crystal	symmetry	case	theory	remark	result
adsorbate-free (100) surface of Si$_{0.5}$Ge$_{0.5}$ with p(2×2)-ordered tilted dimers	-	N atom (bonded to 2 C and Si) of intact adsorbed SiMe2(NMe2)2, at a coverage of 0.82/nm²	r2SCAN on r2SCAN+rVV10 geometries	one random arrangement of the alloy; at best metastable, as a reacted form is lower	Q$_{Bader}$ of N (ground state) -1.55 e; Q$_{Bader}$ of N (final state, incl. core-hole charge) -1.34 e; Bader electrons gained by the adsorbate upon core-hole creation (overestimates the charge transfer) 0.14
a-Al$_{2}$O$_{3}$/a-InGa$_{3}$Zn$_{2}$O$_{8}$ stack	-	O atom (bonded to 3 Ga at 1.89 to 2.09 Å and 1 In at 2.41 Å; 2.3 Å from the defect's centre; 6.5 Å into the amorphous InGa3Zn2O8 from the interface) at an O vacancy (charge 0; 6.5 Å into the amorphous InGa3Zn2O8 from the interface) in a stack	PBEsol ΔSCF on HSE06 geometries	atoms' shifts narrowly missed their lab check; one small model of the interface	O 1s CLS vs. mean BE inside defect-free a-InGa$_{3}$Zn$_{2}$O$_{8}$ 0.31 eV; ΔE$_{init}$(O 1s) relative to the mean binding energy inside defect-free a-InGa$_{3}$Zn$_{2}$O$_{8}$ 0.49 eV; core-hole screening part of the oxygen 1s XPS peak shift from the mean position inside the defect-free amorphous InGa$_{3}$Zn$_{2}$O$_{8}$ layer -0.18 eV
O vacancy with added F near the amorphous SiO$_{2}$/amorphous InGaZnO$_{4}$ interface	-	depth in a-InGaZnO$_{4}$ = 1.3 Å, relative to interface 1	DFT (r2SCAN)	one site in one model; a lower structure may be missing; not checked against measurements	F binding energy relative to interstitial F 5.1 Å into a-InGaZnO$_{4}$, positive if bound, E$_{F}$ at the VBM of a-InGaZnO$_{4}$ 1.64 eV
a-InGaZnO (In:Ga:Zn = 2:2:1)	-	O atom (bonded to 3 In and 1 Ga; 3.87 Å from the defect) at interstitial H (charge -1; as a hydroxyl; nearest metals In at 2.6 Å, Ga at 2.7 Å, In at 2.8 Å, Ga at 2.8 Å and In at 2.8 Å)	DFT (r2SCAN)	not checked against measurements; a learned potential made the glass; metals trap two of the electrons, and in HSE06 such forms are almost never as stable as charge +1; includes a lasting rearrangement of the glass; without the cell's charged background, about 0.2 eV higher per unit of positive charge; with the core hole its sign may differ	initial-state O 1s core-level shift (CLS) from the mean O binding energy in the defect-free film 0.09 eV; initial-state oxygen 1s core-electron binding energy minus that of the same atom without the defect 0.18 eV
adsorbate-free hexagonal La$_{2}$O$_{3}$(0001)	-	F atom (in C4F3; bonded to C; F-C 1.33 Å) of reacted hexafluorobutadiene (split into 3 × F (on La) and C4F3 (on La and O)), at a coverage of 0.83/nm²	PBEsol ΔSCF on r2SCAN+rVV10 geometries	its lab check passed, but had no case like this; other products may be lower; a little less sure, as it converged slowly	F 1s binding energy (referenced to the vacuum level of the adsorbate-free surface, calibrated to one measured line) 692.62 eV
amorphous In-Ga-Zn oxide (In:Ga:Zn = 2:1:3)	-	O atom (neighbours Zn at 1.98 Å (which has 4 O), In at 2.15 Å (5 O), In at 2.20 Å (5 O), In at 2.27 Å (6 O)), defect-free, quenched sample 5, 1 eV broadening, energy scale calibrated to ZnO's measured peak	r2SCAN with a full core hole	such values missed their lab check; a learned potential made the glass	O K-edge absorption onset at a cross section of 0.25 Mb 531.76 eV; normalized first moment of the O K-edge XAS spectrum over 528–548 eV 538.45 eV; O K-edge XAS peak position (1st of 3 peaks) 533.4 eV; O K-edge absorption peak energy (2nd of 3 peaks) 538.3 eV; position of the 3rd of 3 oxygen K-edge X-ray absorption peaks 543.8 eV
Ru(0001), with a quarter layer of O in hcp hollows (2×2)	-	band of the C-C stretch of CH3 bonded to C (mixed with the skeletal bend at C bonded to three C and Pt; skeletal bend at Pt bonded to seven C and two Ru; one mode per cell) at the reacting site after the step Pt(MeCp)Me3 → Pt(MeCp)Me2* + Me*, 1.0 nm² cell	DFT (PBEsol)	the product may have lower forms	average interatomic distance in the bonds that stretch 1.485 angstrom
bixbyite diindium trioxide	Ia-3	defect pair of a Si substitutional on In and a N substitutional on O, ground-state configuration in each charge state	DFT (r2SCAN)	not checked against measurements	relaxation volume (charge state +3, electron reservoir at the VBM) 0.3 Å3; ΔV$_{rel}$ (q = +3, E$_{F}$ = E$_{C}$) 16.5 Å3
H-containing amorphous SiBCN (8 at.% H, simulated as Si$_{28}$B$_{24}$N$_{54}$C$_{8}$H$_{10}$)	-	reaction Si-C + CH3OH → Si-OCH3 + H-C of one molecule with one Si-C bond, one site chosen for a low TS energy: bond length 1.82 Å, Si under attack bound to 3 N and 1 C, departing C bound to 1 B and 2 Si at 106° and 133° from the bond	rev-vdW-DF2 on r2SCAN+rVV10 geometries	barely checked against measurements; the glass is a bond-switching model; other bonds change too; this glass's gap and easiest reactions may be those of defects; probably about 0.2 eV too low, to judge by coupled cluster on molecules; the attacked bond doesn't fully break; counted from a lower form of the glass	transition-state energy relative to the gas-phase molecule and pristine glass -0.05 eV
wurtzite ZnO	P63mc	Ag on Zn's site next to a vacancy of Zn, net spin 1 μB at charge -2 and 0 μB at charge -3	DFT (r2SCAN)	the pair isn't bound at some charges; one charge would lose its carrier to a band; such barriers missed their lab check, and real ones can be far lower	classical thermal barrier for electron capture from the 1D configuration-coordinate model, starting charge state -2 0.42 eV; E$_{b}$ (Marcus), electron capture, q = -2 0.40 eV; Marcus barrier for hole capture in charge state -3 0.28 eV
amorphous In-Ga-Zn oxide (In:Ga:Zn = 3:2:1)	-	O atom (bonded to 2 In, 1 Ga and 1 Zn; 3.53 Å from the defect) at interstitial H (charge +1; as a hydroxyl; nearest metals Ga at 2.4 Å, In at 2.6 Å, Ga at 2.7 Å, Ga at 2.7 Å and In at 3.2 Å)	DFT (r2SCAN)	such values missed their lab check; a learned potential made the glass	NQCC C_Q for ¹⁷O 3.10 MHz; η$_{Q}$ 0.62
dimer-reconstructed Si(100)-(2×1) surface with each dimer atom capped by one H	-	etch step Cl(g) → Cl (on its neighbour Si), with the surface's Si-Si parted (the first reaction of Cl• near the Si-Si back bond of (*Si)2(*SiH)SiCl), A = 1.18 nm² per surface cell	r2SCAN+rVV10	the path was followed in a higher electronic state; without the halogen atom's spin-orbit coupling	zero-point energy correction to the reaction energy, from separated reactants to product 0.02 eV
HBr adsorbed on GaN(0001), with three Cl for every four top Ga atoms	-	coverage 0.95 per nm², intact	ωB97M-V//r2SCAN+rVV10	not checked against measurements; the slab has an unscreened polarization field	adsorption energy, defined as E(adsorbate/surface) − E(surface) − E(free adsorbate) -0.20 eV
the gas-phase reaction Mo(CO)5(NMe3) → Mo(CO)5 + NMe3	-	-	a collision-limit estimate on CCSD(T)//PBE0-D3(BJ)	not checked against measurements	log10 of an upper bound on the high-pressure rate constant in s⁻¹ at 200 °C 2.9
Si2N2O	Cmc21	O on N's site, net spin 1 μB at charge -2 and 0 μB at charge -3	DD-r2SCAN	one charge is never the lowest (negative U); one vibration describes it poorly; such values missed their lab check	Huang-Rhys parameter for charge state -2, from the relaxed geometry of charge state -3 35; effective phonon frequency ħΩ for charge state -2 in the -2/-3 configuration coordinate diagram 49 meV; Huang-Rhys parameter for charge state -3, from the relaxed geometry of charge state -2 43; effective phonon frequency ħΩ for charge state -3 in the -2/-3 configuration coordinate diagram 28 meV; 0 K emission peak width (FWHM) for capture of a VBM hole by the -3 charge state 0.53 eV
initially bare GaAs(110), after adsorbing 4.4 O per nm²	-	removal of one surface atom as Ga(g), 1.35 nm² cell	RPBE//r2SCAN+rVV10	not checked against measurements; a rebuilt layer, which a real surface needn't reach; an upper bound	removal energy at the easiest site found, with any ligands taken from the surface 4.57 eV
otherwise clean Si0.25Ge0.75(001)-2×1	-	band of the Si-H stretch of SiH bonded to two Ge and Si (one mode per cell) at the reacting site before the step Cl* + H* → HCl(g) (at neighbouring atoms of two dimers in one row (Si-Cl and Si-H)), A$_{cell}$ = 2.5 nm²	DFT (PBEsol)	-	harmonic frequency ω 2103 cm^-1
Ge(110), with one H on each top Ge atom, after adsorbing 1.5 H per nm²	-	reaction 1/2 H2(g) → H(surface), 1.36 nm² cell	r2SCAN+rVV10	this method missed its lab check on metals; a rebuilt layer, which a real surface needn't reach	mean ΔE$_{rxn}$ from zero up to this coverage 0.30 eV
amorphous TeO2	-	reaction Te-O + NH3 → Te-NH2 + H-O of one molecule with one Te-O bond, at one 2.12 Å bond picked for a low product, with the attacked Te bonded to 4 O, and the leaving O to 2 Te at an angle of 141° to the bond	PBE0-D3(BJ) on r2SCAN+rVV10 geometries	not checked against measurements; a learned potential made the glass; other bonds change too	relative energy ΔE of the reactant complex (free gas + empty glass = 0) 1.07 eV
bare AlN(10-10) surface	-	C atom (in C5H2F5O2; bonded to H and 2 C, and to N of the surface) of reacted hexafluoroacetylacetone (enol) (split into C5H2F5O2 (on Al and N) and F (on Al)), at a coverage of 1.08/nm²	HSE06 ΔSCF on r2SCAN+rVV10 geometries	its lab check passed, but had no case like this; other products may be lower	C 1s binding energy (referenced to the vacuum level of the adsorbate-free surface, calibrated to one measured line) 291.70 eV
hydroxylated α-Al2O3(0001), with 5.1 terminal OH and 5.1 bridging OH per nm²	-	recoil ejection of OH from the surface, OH launched as a whole along the outward normal, its O having 1 bond to surface Al and lying 0.61 Å below the outermost atom, 1.37 nm² surface cell, T = 0 K	r2SCAN molecular dynamics	not checked against measurements	estimated final outward KE of escaped OH following a recoil of 6.835 eV 0.16 eV; estimated final outward KE of escaped OH following a recoil of 8.589 eV 2.19 eV
isolated Al adatom on Pt(111) under 3% biaxial tensile strain	-	-	DFT (PBEsol)	-	shortest interatomic distance to Pt at the top of the lowest hopping barrier 2.33 angstrom; height h at the TS of the most favorable hop, above the top atom of the clean surface 1.62 angstrom; Bader partial charge at the lowest-barrier hop's transition state 1.47 e; abs(m$_{s}$) of the adatom from Hirshfeld partitioning, saddle point of the lowest-barrier hop 0.00 μB
Er:Hf$_{0.5}$Zr$_{0.5}$O$_{2}$ in the antipolar Pbca phase, 6.25 cation% Er, with compensating V_O on 1.56% of O sites	-	film constrained in plane to the (111) net of the polar phase, biaxially strained by -2%, own lowest-energy orientation, alloy modeled by one Hf$_{15}$Zr$_{15}$Er$_{2}$O$_{63}$ SQS	DFT (LDA)	not checked against measurements	shortest cell edge in the pseudocubic setting 4.948 angstrom; median of the three pseudocubic lattice parameters 5.009 angstrom; pseudocubic long-axis length 5.164 angstrom
a-SiO$_{2}$ (4.1 OH/nm²)	-	band of the C-C stretch of CH bonded to two C and Ru (the higher in wavenumber of 2 such; 2 modes per cell) at the reacting site before the step O-H* + O-Ru(C5H5)* → (O)2Ru* + CpH (earlier: RuCp2 binds at O-H and loses Cp as CpH), A$_{cell}$ = 1.5 nm²	DFT (PBEsol)	one small patch, and a learned potential made the glass	average interatomic distance in the bonds that stretch 1.439 angstrom
a-InGaZnO (In:Ga:Zn = 1:4:1)	-	Zn atom (bonded to 4 O; to 5 O without the defect; 2.71 Å from the defect) at an O vacancy holding one H (charge +1; as H on metal; the missing O was bonded to 2 Ga and 1 Zn; nearest metals Ga at 1.7 Å, Ga at 2.2 Å, Zn at 2.7 Å, Ga at 2.9 Å and Ga at 3.5 Å)	HSE06 on r2SCAN geometries	such values missed their lab check; a learned potential made the glass	C_Q (e²qQ/h) of ⁶⁷Zn 27.0 MHz
non-crystalline In-Zn oxide of metal composition In:Zn = 1:2	-	Zn atom (bonded to 4 O; 3.38 Å from the defect) at interstitial H (charge -1; as a hydroxyl; nearest metals Zn at 2.3 Å, Zn at 2.5 Å, In at 2.6 Å, In at 2.6 Å and In at 2.8 Å)	LAK on r2SCAN geometries	such values missed their lab check; a learned potential made the glass; it may ionize in a larger cell; metals trap two of the electrons, and in HSE06 such forms are almost never as stable as charge +1; includes a lasting rearrangement of the glass	C_Q (e²qQ/h) of ⁶⁷Zn -9.0 MHz
Pd in place of one Si atom 1.9 Å below the Si-terminated PtSi(011) surface	-	axes b < a < c	r2SCAN+rVV10 on rescaled rev-vdW-DF2 geometries	the same calculation in rev-vdW-DF2 missed its lab check on pure metals	formation energy of substitutional Pd on the Si site (referenced to the elemental solids) 1.16 eV; energy change on moving the impurity to this site from an equivalent site 5.1 Å below the surface 0.20 eV
Cu(111) clean surface	-	reaction H2O → OH* + H* (dissociative adsorption), lateral cell area of 0.88 nm²	r2SCAN+rVV10	not checked against measurements	ΔE$_{ads}$ before reaction (negative if bound) -0.43 eV; reaction energy ΔE, separated reactants → product -0.57 eV; reaction energy ΔE, separated reactants → product, at the most favorable site found -0.64 eV
elementary step Rh(1,3-cyclohexadiene)* + O* → Rh(cyclo[CH$_{2}$CHCHCHCHCH])* + OH* over Rh(100)	-	chd: 1,3-cyclohexadiene	harmonic transition-state theory on optB88-vdW//rev-vdW-DF2	the same calculation in rev-vdW-DF2 missed its lab check on barriers; a bond is so stretched that an adsorbate may be little more than its pieces; a lower path, on which other bonds change too, may exist	log10 of the reverse reaction rate per site in s⁻¹ at unit coverages and 300 °C 0.2
fluorinated m-HfO$_{2}$(001) with 7.6 bridging F/nm²	-	C atom (bonded to 2 H, C and Zn, and to Hf of the surface) of intact adsorbed ZnEt2, at a coverage of 0.95/nm²	HSE06 ΔSCF on r2SCAN+rVV10 geometries	not checked against measurements; one of several forms of this termination; the surface is metastable, as it has a lower form	C 1s chemical shift relative to C bonded to 2 H, C and Zn in gas-phase Zn(C2H5)2 -0.11 eV
gas-phase dissociative ionization e⁻ + V(tBu)Cl3 → V(tBu)Cl2 + Cl⁺ + 2 e⁻	-	-	r2SCAN-D4//ωB97X-D3(BJ)	not checked against measurements	thermochemical reaction threshold ΔE(0 K) 16.80 eV
the gas-phase ligand exchange VCl4 + Si2H6 → VHCl3 + SiH3SiH2Cl	-	-	ωB97M-V//ωB97X-D3(BJ)	not checked against measurements	ΔH‡(298 K) relative to separated reactants on the doublet surface 100.3 kJ/mol